Cl-terminated Ge(100)-(2×1) (one Cl per dimer atom), one impact of a neutral 25 eV Ar atom, perpendicular incidence, target point 0.1 Å from the highest Ge, line 0.70 Å from Cl lying 2.0 Å above the top and 0.10 Å from Ge lying at the top, substrate at 0 K, snapshot at the projectile's force maximum; PBEsol on r²SCAN geometries (remark: not checked against measurements; one trajectory, not a mean); P.E. w.r.t. the resting slab and a non-interacting projectile: 10.84 eV
rock salt AlN with In on 4.17% of the cation sites and Lu on 4.17% of the cation sites, stress-free, one quasi-random Al44In2Lu2N48 cell; r²SCAN+rVV10 (remark: not checked against measurements); a-axis length: 4.106 Å
reaction AlH2(Cp)* → AlH(Cp)* + H* on Al-terminated NiAl(100); harmonic transition-state theory on optB88-vdW//rev-vdW-DF2 (remark: the same calculation in rev-vdW-DF2 missed its lab check on barriers; an adsorbate's ring lies on the surface, and has nearly left its metal); log10(kf/s⁻¹) at 200 °C: 6.7; log10(kf/s⁻¹) at 300 °C: 7.9; log10(kf/s⁻¹) at 400 °C: 8.8; log10 of the site-normalized backward rate constant in s⁻¹ at unit coverages, 300 °C: 6.3
atomic F on the Si-terminated C49-TiSi2(021) surface, axes a < c < b, 1.2 F atoms/nm², most stable site; BEEF-vdW on rescaled rev-vdW-DF2 geometries (remark: the same calculation in rev-vdW-DF2 missed its lab check on pure metals; the real surface would probably be partly covered by its own adatoms); E_ads of F vs. HF(g) − ½ H2(g), negative if exothermic: -1.24 eV
alpha-quartz O2Si in P3_221, O vacancy adjacent to Ge on the Si site, M_tot = 1 μ_B at q = +1, M_tot = 0 μ_B at q = 0, metastable state at q = +1; HISS (remark: one charge is never the lowest (negative U)); ΔQ (+1/0): 3.99 amu^½ Å; maximum atomic displacement between charge states +1 and 0: 0.46 Å
a C dangling bond (backed by three C, a C on a Si site of the top layer) with added O near the interface of SiO2 on the polar faces of 4H-SiC (model 4), 1.1 Å into the 4H-SiC from interface 1, the Si face, (0001), of 4H-SiC against SiO2; HSE06 hybrid DFT (remark: one site in one model; the defect moves or rebonds away from this site; this method missed its lab check); isotropic C-13 hyperfine coupling of the atom with the largest spin density, charge state 0: 93.1 MHz
the second intermediate in the aqueous cleavage of the Ge-O bond of Ge(OH)F2-OSiH3 (a cluster model of SiGe's oxide) by water, 3 further explicit waters, in pure water, associative path; at this point: adduct; ωB97M-V/SMD//B3LYP-D4; Wiberg bond index of the Ge–O bond to the leaving group: 0.61; IAO net charge q(Ge) of the central atom: 1.78 e; leaving O atom charge (IAO): -0.98 e
rhombohedral YOF in R-3m, interstitial Ag; r2SCAN meta-GGA (remark: this charge state isn't settled); Q_Bader(Ag), q = +4: 0.94 e; Q_Bader(Ag), q = +3: 0.94 e
amorphous-phase Sc2O3, one Ar atom, site of lowest insertion energy in one supercell, nearest atom of the unperturbed glass 2.34 Å from its center, tightest contact Ar–Sc 2.56 Å, thermal motion neglected; r²SCAN+rVV10 (remark: a learned potential made the glass); net charge on the Ar atom by Bader partitioning: -0.05 e; maximum host-atom displacement: 0.40 Å; host strain energy: 0.48 eV
Al at the Cu(111)/β-Si3N4(0001) coincidence interface, area per solute 0.50 nm², supercell with 9:1 surface cells, rotation angle 0°, in-plane strains in Si3N4 of -0.3% and -0.3%; RPBE (remark: the same calculation in r2SCAN missed its lab check; an idealized interface, with no sites tried inside the Si3N4; the fracture surfaces are metastable; the conductor would break within itself first; holds only for this coverage, as the guest rebuilds the face; includes a transfer of charge that parted faces wouldn't have); Rice-Wang embrittlement energy per solute atom, signed negative for embrittlers and positive for cohesion enhancers, solute ending up on the Si3N4 fracture surface: -0.71 eV
cleavage of the Si–N bond in the cluster model Si(SiH3)2(NH2)–NHSiH3 of silicon-rich nitride by the anion HF2⁻ in water, 3 added explicit waters, c(etchant) = 1 mol/L, along the associative path; ωB97M-V/SMD//B3LYP-D4 (remark: this method missed its lab check; probably overstates the barrier, as another protonated group would leave first; ωB97M-V's Si-N barriers are far below those from measured etch rates); largest free energy barrier at 25 °C measured from the reactants or any preceding minimum: 48.6 kJ/mol; log10(k_Eyring/s⁻¹) per bond at 25 °C with 1 mol/L etchant: 4.3
reaction Ir(C2H4)2(Cp)* → Ir(C2H4)(Cp)* + C2H4* on Ir(211) precovered with 4.4 CO per nm², supercell area of 1.82 nm²; harmonic transition-state theory on RPBE//rev-vdW-DF2 (remark: the barrier may be far too high, as the path may not begin at the reactant's lowest pose; any barrier to entering the layer is left out); log10 of the unblocked reaction probability per gas-surface encounter at 300 °C (no blocking by the layer): -14.1
wurtzite ZnO with Na on 25% of the cation sites and Al on 25% of the cation sites, stress-free, one quasi-random Zn24Na12Al12O48 cell; GGA-PBEsol (remark: not checked against measurements); electromechanical coupling coefficient k_t²: 11.1 %
HfO4Zr in Pc, Sr on the Hf site adjacent to Mg on the Hf site, polar orthorhombic phase, Hf and Zr in alternate (001) planes, charge -1, spin 1/2, about C1 symmetry, nucleus: O with 1 O at 1.33 Å, 1 Mg at 2.13 Å and 1 Zr at 2.27 Å, with the most spin; HSE06 hybrid DFT (remark: this charge is never the stable one); ¹⁷O A-tensor eigenvalue of smallest magnitude: 38.0 MHz; intermediate-magnitude principal value of the ¹⁷O hyperfine tensor: 41.5 MHz; ¹⁷O principal hyperfine coupling constant (largest in magnitude): -200 MHz; A_iso^core(¹⁷O): 65.8 MHz
Si–N bond-breaking reaction between HF and Si(OH)3-NH2 (silicon nitride in the cluster approximation) under aqueous conditions, 2 added explicit waters, c(etchant) = 1 mol/L, along the associative path; B3LYP-D4/C-PCM (remark: this method missed its lab check; ωB97M-V's Si-N barriers are far below those from measured etch rates); free energy rise between the two structures that determine the ωB97M-V barrier (25 °C): 19.9 kJ/mol
o-HfO2 in Pca2_1, Sc on the Hf site adjacent to F on the O site, charge +1, spin 1/2, on the O site with 3 Hf at a mean 2.10 Å, about C1 symmetry, nucleus: Sc with 6 O at 2.08 to 2.27 Å and 1 F at 2.15 Å, part of the defect, 2.27 Å from the atom with the most spin; HSE06 hybrid DFT (remark: transition-metal guests' couplings missed their lab check; a lower, rearranged state exists; the electron may be partly the host's own); ⁴⁵Sc isotropic hfc constant: -8.65 MHz; axial anisotropic part b of the scandium-45 hyperfine tensor (A∥ = a + 2b): 0.86 MHz